{"compound": "chalcopyrite CuInS2", "system": "point defect Zr_Cu, 1/8 substitution", "method": "HSE06 hybrid DFT", "remark": "doubtful: it includes the strain energy of another functional's geometry", "substitution energy [eV]": 1.2}
{"compound": "In5AlN5As", "space_group": "P1", "system": "neutral point defect v_In (site 1 of 5), periodic cell with 24 atoms", "method": "mBEEF", "remark": "doubtful: a missing or small moment may come from starting with too little spin, or none", "density of states within about 0.4 eV of the Fermi level [states/eV per atom]": 0.228}
{"compound": "CoCu8", "space_group": "I4/mmm", "method": "MEAM (force field)", "volume [Å³ per atom]": 12}
{"compound": "rubidium niobium iodide (RbNbI6)", "space_group": "R-3", "method": "r2SCAN meta-GGA", "remark": "doubtful", "mean electron mass [electron masses]": 1.20}
{"compound": "NpRh3", "space_group": "R-3m", "method": "GGA-PBEsol", "transverse speed of sound in a polycrystal [km/s]": 2.336, "elastic Debye temperature [K]": 313.3}
{"compound": "Cd4Hg2Se5Te", "space_group": "Cm", "system": "neutral point defect v_Cd (site 4 of 4), periodic cell with 36 atoms", "method": "AM05", "calculated widest gap near the Fermi level [eV]": 0.240, "calculated gap between filled and empty levels [eV]": 0.000}
{"compound": "Cd3Zn2SSe4", "space_group": "R3m", "method": "GGA-PBEsol", "energy of formation [eV per atom]": -0.6}
{"compound": "CoSb2O3Br2", "system": "nanosheet", "method": "HSE06 hybrid DFT", "remark": "not the ground state", "ionization potential [eV]": 6.9}